## KNiRhCl6 in P312, #149
HSE06 hybrid DFT results
magnetic moment per atom: 0.22 μ_B/atom

## WCoPt2 in I4/mmm, #139, AFM, alternating (110) planes
r2SCAN meta-GGA results
magnetic moment per atom: 0.00 μ_B/atom

## RaMoF6 in R-3m, #166, (11-20) plane strained biaxially by -1%
DFT (PBEsol) results
magnetic moment per atom: 0.25 μ_B/atom

## Sr2CaRuO6 in I4/m, #87
HSE12s results
magnetic moment per atom: 0.20 μ_B/atom